{"formula": "clean Si(100)-p(2×2) with buckled dimers", "case": "surface Si atom (bonded to 3 Si, and to C of the adsorbate; 0.2 Å below the adsorbate-free surface's top heavy atom) beside reacted GaEt3 (split into C4H10Ga (on Si) and C2H5 (on Si)), surface coverage 0.85 nm⁻²", "xc": "PBEsol ΔSCF on r2SCAN+rVV10 geometries", "remark": "its lab check passed, but had no case like this; other products may be lower", "Si 2p3/2 core ionization energy (relative to the vacuum level of the surface with no adsorbate, calibrated using one experimental peak) [eV]": 104.65, "ΔEB(Si 2p3/2) relative to the substrate line [eV]": 0.31}
{"formula": "pristine C54 TiSi2(001)", "case": "surface Si atom (bonded to H, 2 Si and 4 Ti; level with the adsorbate-free surface's top heavy atom) beside reacted PH3 (split into PH2 (on Si and Ti) and H (on Si and Ti)), surface coverage 0.64 nm⁻²", "xc": "r2SCAN ΔSCF on r2SCAN+rVV10 geometries", "remark": "its lab check passed, but had no case like this; the thin slab distorts; the surface is metastable, as it has a lower form; other products may be lower", "binding energy Eb of the silicon 2p3/2 level with respect to the Fermi energy after calibration to one experimental line [eV]": 99.45, "ΔEB(Si 2p3/2) relative to the substrate line [eV]": 0.48, "initial-state contribution to the Si 2p3/2 core-level shift relative to the substrate peak [eV]": 0.54, "Si 2p3/2 XPS shift due to final-state effects, measured from the substrate's own peak [eV]": -0.06}
{"formula": "clean CoSi2(111) surface with Si–Co–Si trilayer termination", "case": "surface Si atom (bonded to 3 Co and 3 Si, and to Cl of the adsorbate; 0.2 Å below the adsorbate-free surface's top heavy atom) beside reacted ClF3 (split into Cl (on Si) and 3 × F (on Si)), surface coverage 0.91 nm⁻²", "xc": "r2SCAN ΔSCF on r2SCAN+rVV10 geometries", "remark": "its lab check passed, but had no case like this; other products may be lower", "binding energy Eb of the silicon 2p3/2 level with respect to the Fermi energy after calibration to one experimental line [eV]": 100.05, "ΔEB(Si 2p3/2) relative to the substrate line [eV]": 0.66, "initial-state contribution to the Si 2p3/2 core-level shift relative to the substrate peak [eV]": 0.58, "Si 2p3/2 XPS shift due to final-state effects, measured from the substrate's own peak [eV]": 0.08}
{"formula": "SiO2 (amorphous, dried, strained and exposed Si, free OH: 1.4/nm²)", "case": "Si atom (in H5Si2; bonded to 2 H and Si, and to O of the surface) of reacted Si2H6 (split into H5Si2 (on O) and H (on Si)), surface coverage 0.69 nm⁻²", "xc": "PBEsol ΔSCF on r2SCAN+rVV10 geometries", "remark": "its lab check passed, but had no case like this; one small patch, and a learned potential made the glass; the surface is metastable, as it has a lower form; other products may be lower", "Si 2p3/2 core ionization energy (relative to the vacuum level of the surface with no adsorbate, calibrated using one experimental peak) [eV]": 106.63, "ΔEB(Si 2p3/2) relative to the substrate line [eV]": -1.94}